Task: estimate the r2SCAN + harmonic transition-state theory result for V_O near the m-HfO$_{2}$(001)/a-SiO$_{2}$ interface (6.0 Å into the amorphous SiO2 from interface 1, total charge 0, reaction: Si-Si + HCl → Si-Cl + H-Si) (remark: one path at one site in one model; only H's modes are counted; no tunnelling; not checked against measurements).
Answer: hydrogen/deuterium rate ratio of the back reaction at 125 °C 2.6 and hydrogen/deuterium rate ratio of the back reaction at 400 °C 1.9